compound  space group  system  method  remark  CBM effective mass [m₀]
trigonal InGa₅P₆  P3m1, #156  keeping the Ga₅InAs₆ lattice  r2SCAN meta-GGA  -  0.07
orthorhombic ordered Ge₀.₅Sn₀.₅S  Pma2, #28  -  mBJ  -  0.34
tetragonal SnTiBa₂O₆  P4/mmm, #123  -  DFT-LDA  -  0.62
monoclinic AlGaIn₂Se₆  Cm, #8  -  DFT-LDA  -  0.15
SrCaZr2O6  Imm2  -  DFT-LDA  -  0.70
orthorhombic Zr₂SrBaO₆  Amm2, #38  -0.5% (001) biaxial strain  DFT (PBEsol)  -  0.50
cubic ordered NaBr₀.₇₅Cl₀.₂₅  Pm3̄m, #221  pressurized to 2 GPa  DFT (PBEsol)  -  0.32
Sn5S3Se7  Cm  +2.4% biaxial strain in the (010) plane  PBE+D3(BJ)  -  0.35
tetragonal NbLuO₄  P4̄m2, #115  pressurized to 12 GPa  DFT (PBEsol)  doubtful  0.55
monoclinic Al₂GaN₂P  P2₁, #4  -  WC  doubtful  0.23
PbAs2Se2Te2  R-3m  -  PBE+rVV10L  doubtful: the gap is so narrow that the bands may be inverted  0.08
rock-salt BaS  -  +0.5% (001) biaxial strain  DFT (PBE)  doubtful  0.45